Simulation summary

| formula | system | functional | remark | result |
|---|---|---|---|---|
| step from cyclo[C(CHCH₃)CHCHCHCH]* and O* (initial state) to cyclo[C(CHCH₂)CHCHCHCH]* and OH* (final state) on the Ir(211) facet | - | harmonic transition-state theory on optB88-vdW//rev-vdW-DF2 | the same calculation in rev-vdW-DF2 missed its lab check on barriers | lg(kf/s⁻¹) at 200 °C, site-normalised, unit coverages 0.2; lg(kf/s⁻¹) at 300 °C, site-normalised, unit coverages 2.4; lg(kf/s⁻¹) at 400 °C, site-normalised, unit coverages 4.0; log10 of the reverse rate constant in s⁻¹ at 300 °C, per site at unit coverages 0.9 |
| a-InGaZnO (In:Ga:Zn = 3:1:2) with one O atom replaced by N | on O site, pre-defect bond distances to Ga/In/In = 1.80/2.07/2.24 Å | DD-PBE0 | a learned potential made the glass; not checked against measurements, and a related check on crystals missed; one site in one model | ΔE_rxn of O vacancy filling (½N₂ reference, charge 0 → -1, EF = EC, negative when favored) 0.61 eV; ΔE_rxn of O vacancy filling (½N₂ reference, charge +2 → -1, EF = EC, negative when favored) 0.29 eV |